## Zr2Pt3PdSi4 in No. 115, V_Si (q = 0) center (site 2 of 3), 40 atoms per supercell
r²SCAN results
density of states within about 0.4 eV of the Fermi energy: 0.417 states/eV per atom